DFT results

| Formula | Space group | Case | Functional | Result |
|---|---|---|---|---|
| Rb₂KTcO₄ | I4̄, no. 82 | under 10 GPa | r2SCAN | lowest optical phonon at the zone centre (negative if imaginary) 83.98 cm⁻¹; mean electronic relative permittivity 3.453; long-wavelength refractive index (mean over directions) 1.858 |
| CuFeSb | P4/nmm, no. 129 | - | r2SCAN | lowest optical phonon at the zone centre (negative if imaginary) 83.58 cm⁻¹ |
| LaAlSi | P6̄m2, no. 187 | in the unit cell of LaAlGe | PBEsol | lowest optical phonon at the zone centre (negative if imaginary) 103.9 cm⁻¹ |
| InGa5As3Sb3 | P3m1 | +0.8% biaxial strain in the (0001) plane | PET-MAD-S 1.6 (machine-learned potential) | lowest optical phonon at the zone centre (negative if imaginary) 32.20 cm⁻¹ |
| NiSe (nickel monoselenide) | R3̄m, no. 166 | in the unit cell of NiTe | LDA | lowest optical phonon at the zone centre (negative if imaginary) 89.72 cm⁻¹ |
| HgIn₂PbBr₄ | C2/m, no. 12 | - | PET-OMat-S (machine-learned potential) | lowest optical phonon at the zone centre (negative if imaginary) 14.89 cm⁻¹ |
| YBiSbInO₆ | R3, no. 146 | under 2 GPa | r2SCAN | lowest optical phonon at the zone centre (negative if imaginary) 75.13 cm⁻¹; mean electronic relative permittivity 4.633; long-wavelength refractive index (mean over directions) 2.152; birefringence (extraordinary less ordinary index) -0.076 |
| MoPt2Au2 | P-3m1 | +2% uniaxial strain along [1-100] | r2SCAN | lowest optical phonon at the zone centre (negative if imaginary) 25.88 cm⁻¹ |
| Li₂In₂TeSe₃ | C2, no. 5 | - | MACE-MPA-0 (machine-learned potential) | lowest optical phonon at the zone centre (negative if imaginary) 55.65 cm⁻¹ |
| Cs₂AuAs | Cmcm, no. 63 | - | PBEsol | lowest optical phonon at the zone centre (negative if imaginary) 32.79 cm⁻¹ |
| Rb₂AuH₅ | I4mm, no. 107 | +3.6% equibiaxial strain in (001) | PBEsol+D3(BJ) | lowest optical phonon at the zone centre (negative if imaginary) 64.56 cm⁻¹ |
| GaAl₄Sb₃As₂ | R3m, no. 160 | - | r2SCAN | lowest optical phonon at the zone centre (negative if imaginary) 40.74 cm⁻¹ |